crystal	space group	method	result
ordered Si₀.₅Ge₀.₅	I4̄m2, no. 119	DFT-PBE	volume per atom 17.3 Å³/atom
ZrHf₂SiO₈	Pmm2, no. 25	DFT-PBEsol	formation energy -3.04 eV/atom